Calculated properties

| crystal | symmetry | case | method | remark | result |
|---|---|---|---|---|---|
| trigonal B6PAs3Sb2 | P3m1 | Bi dopant on an As site (site 1 of 3), 1 in every 12 substituted | r2SCAN | - | substitution energy 2.3 eV |
| Si5Ge3Sn2 | Cm | neutral Sn vacancy (next to 4 Ge), 30-atom cell, from the pure elements | SCAN | doubtful: it includes the strain energy of another functional's geometry | formation energy 2.7 eV |
| SrNbNO2 | P4mm | C substituting for N, 1 in 8 | SCAN+rVV10 | doubtful: it includes the strain energy of another functional's geometry | substitution energy 4.4 eV |
| tetragonal MgCdSSe | P4/mmm | Au dopant on a Mg site, 1 in every 8 substituted | HSE06 | - | density of states within about 0.4 eV of the Fermi level 0.093 states/eV per atom |
| Co2Pt3Ni | P4/mmm | - | r2SCAN | - | density of states within about 0.4 eV of the Fermi level 0.914 states/eV per atom; spin polarisation near the Fermi level -63.70 %; largest spin moment on one atom 2.173 μB |
| trigonal NbW3Se4Te4 | P3m1 | Mo dopant on a W site (site 2 of 3), 1 in every 9 substituted | r2SCAN+rVV10 | - | density of states within about 0.4 eV of the Fermi level 0.244 states/eV per atom |
| orthorhombic BaScAuS3 | Cmcm | - | HSE06 | doubtful: it includes the strain energy of another functional's geometry | formation energy -1.6 eV/atom |
| tetragonal BaPt4Si4 | I4/m | Sr dopant on a Ba site, 1 in every 4 substituted | PBEsol | - | density of states within about 0.4 eV of the Fermi level 0.278 states/eV per atom |
| PdAgSn2 | - | thin film exposing the (11-20) face, approximately 10 Å thick, with Sb on the outermost Sn sites | HSEsol | - | work function 4.8 eV |
| LaBiRu2O6 | R3 | - | r2SCAN | - | lattice constant a 5.714 Å; lattice constant c 13.09 Å |
| KNa2Sb | - | thin film exposing the (110) face, approximately 8 Å thick, with Ag on the outermost Na sites | N12 | - | work function 3.3 eV |
| InNiGe | F-43m | (110) surface, 10.4 Å film | PBEsol | - | work function 4.5 eV |
| orthorhombic Ca2CoNiN2 | Pmmm | Fe dopant on a Co site, 1 in every 4 substituted | PBEsol | doubtful | substitution energy 0.0 eV |
| hexagonal LaNiBi | P6_3/mmc | In dopant on a Bi site, 1 in every 12 substituted | r2SCAN+SOC | doubtful: it includes the strain energy of another functional's geometry | substitution energy 1.0 eV |
| Na3LiNpO5 | Cm | - | PBEsol | - | shear modulus (Hill average) 38.31 GPa; Young's modulus (Hill average) 94.92 GPa; highest zone-centre vibration of the computed cell 675.2 cm⁻¹; largest spin moment on one atom 0.904 μB; energy of mixing from Na4NpO5 and Li4NpO5 in the I4/m structure 10.42 meV/atom; Poisson's ratio (Hill average) 0.239 |
| tetragonal FeIr4ZnGa2 | P4/mmm | Sn dopant on a Ga site (site 1 of 2), 1 in every 8 substituted | r2SCAN | - | substitution energy 1.1 eV |